First-principles data

crystal	symmetry	case	theory	remark	result	measured
monoclinic Al1 Na3 Ni2 O6	C2/m	-	r2SCAN+U	-	net spin moment 0.00 μB per atom	-
trigonal Ac2 S2 Se1	P-3m1	-	r2SCAN+D4	-	mass density 6.52 g/cc; formation energy with respect to competing phases 22 meV atom⁻¹	-
halite (NaCl)	-	ion: Na, by: vacancy, directions: 1	a learned potential (on structures that it relaxed and DFT didn't)	-	Na vacancy migration barrier along the lowest-energy path (machine-learning potential) 0.68 eV	-
hexagonal I1 K1	P63/mmc	-	r2SCAN+rVV10	-	mass density 2.56 g/cc; cohesive energy (E_coh) 2.79 eV per atom	I1 K1 (Fm-3m): density 3.13 g/cm³ (theoretical density), cohesive energy 2.7 eV per atom
tetragonal Ba1 F5 Sc1	P4/nmm	-	r2SCAN+rVV10	-	formation energy from the elements -4.25 eV per atom	-
LuAgTe2	R-3m	-	r2SCAN+rVV10	-	net spin moment 0.00 μB per atom	-
Cr2WN4	Fd-3m	-	DFT-PBE	-	net spin moment 0.00 μB per atom	-
monoclinic Al1 Cs1 Te2	C2/c	-	DFT-PBE	-	net spin moment 0.00 μB per atom	-
Ba4La2Ni3O10	Fmmm	-	r2SCAN+U	-	formation energy from the elements -2.52 eV per atom	-
Cr2VO5	Cc	-	r2SCAN+U	-	mass density 4.87 g/cc; formation energy with respect to competing phases 20 meV atom⁻¹	-
tetragonal N5 Si1 Th2 Y1	P4/ncc	-	DD-r2SCANH with spin-orbit coupling	-	calculated band-gap energy 3.25 eV	-
hexagonal B4 Hf4 S1 Sn1	P-6m2	-	DFT (r2SCAN)	-	modulus of rigidity (G) 140 GPa; Young's modulus of elasticity 335 GPa	-
trigonal Ca3 Ne1 O4 Tl2	P-3m1	-	DFT (r2SCAN)	-	net spin moment 0.00 μB per atom	-
tetragonal Be2 Ca1 Ir4 Zn2	I4/mmm	-	DFT (r2SCAN)	the magnetic order is undecided	maximum magnetic moment on an individual atom 0.32 μB; volume magnetization μ_0M 0.13 T; magnitude of the spin polarization at the Fermi level 23 %; FM stabilisation energy against the most favourable competing order -0.1 meV per magnetic atom	-
orthorhombic B16 Hf6 Ta7	Imm2	-	DFT (r2SCAN)	-	formation energy from the elements -0.92 eV per atom	-
cubic Cr1 O6 Sb1 Sr2	Fm-3m	-	DFT-PBE	-	net spin moment 0.00 μB per atom	-
half-Heusler YPdBi	F-43m	-	DFT (r2SCAN)	-	mass density 8.98 g/cc; formation energy with respect to competing phases -144 meV atom⁻¹; cohesive energy (E_coh) 4.55 eV per atom	-
CuBr	Fm-3m	-	rev-vdW-DF2	-	net spin moment 0.00 μB per atom	-
GdNi2Si2	I4/mmm	-	DFT (r2SCAN)	-	modulus of rigidity (G) 76 GPa; Young's modulus of elasticity 194 GPa	-
trigonal F2 Mn1	P-3m1	-	r2SCAN+U	-	maximum magnetic moment on an individual atom 4.31 μB; volume magnetization μ_0M 0.75 T; FM stabilisation energy against the most favourable competing order -13 meV per magnetic atom	F2 Mn1 (rutile, P42/mnm): ordered moment 5 μB (for Mn)
monoclinic Br3 I1 Zr2	P21/m	-	hybrid DFT (HSE06)	-	calculated direct gap E_g^dir 0.86 eV	-
cubic Au3 La3 Sb4	I-43d	temperature: 300, doping: 20	r2SCAN's bands with HSE06's correction to the gap (with spin-orbit coupling)	-	calculated bandgap including spin-orbit coupling (negative if the bands overlap) 0.79 eV	-
orthorhombic As4 Cs2 Ga2 Ge1	Ima2	-	DFT (r2SCAN)	-	net spin moment 0.00 μB per atom	-
Li2LuScO4	P2/c	-	DFT (r2SCAN)	-	mass density 5.65 g/cc; formation energy with respect to competing phases 11 meV atom⁻¹; cohesive energy (E_coh) 6.06 eV per atom	-